Computed values

* C15 TiCo₂ (#227), +3% biaxial strain in the (110) plane: HSE06 lowest zone-center optical phonon frequency (negative if imaginary) -128.0 cm^-1